Compound, Symmetry, Functional, Remark, Mean Fermi velocity [10⁵ m/s]
ZnNbPt2, P4/mmm, LAK, doubtful, 6.023